r2SCAN meta-GGA gives ZrSr6O8 (Fm-3m) a net magnetization of 0.00 μB per atom.